{"compound": "La2MnTiS6", "space_group": "P21/c, #14", "system": "temperature: 300 K", "method": "r2SCAN meta-GGA", "cutoff frequency for 50% of the phonon heat transport [1/cm]": 41, "cutoff frequency for 90% of the phonon heat transport [1/cm]": 148}
{"compound": "SrAu2Ge2", "space_group": "I4/mmm", "method": "r2SCAN meta-GGA", "Δa/a (%) per 1% ΔV/V": 0.38, "percent expansion of the c axis for 1% volume expansion": 0.25}